Co at the Fe position in FeB [#63] (1 in 12) was studied in PBEsol, where its electronic density of states near the Fermi level (within about 0.4 eV) equals 0.778 states/eV per atom, its spin polarisation of the electronic states near the Fermi level equals -50.42 %, its net spin magnetic moment per cell equals 11.58 μ_B and its largest on-site spin moment equals 1.212 μ_B. Within r2SCAN, MnCu3O4 [Fmmm] (remark: doubtful) is found to have a net spin moment of 0.75 μB per atom.